Formula & Space group & Case & Theory & Result \\
\hline
Sn3SiO8 & Pmmm & -2% equibiaxial strain in (010) & HSEsol & calculated smallest direct gap 2.900 eV \\
YH2 & Fm-3m & on the lattice of LaH2 & r2SCAN & average distance from each atom to its closest neighbor 2.450 angstrom; Y-site bond length averaged over the 8 nearest neighbours 2.450 angstrom \\
Ba3VIr2O9 & P63/mmc & - & r2SCAN & maximum atom-resolved spin moment 0.390 Bohr magnetons \\
YTiZr2 & P3m1 & - & MACE-MPA-0 (machine-learned potential) & heat of formation 0.1 eV per atom \\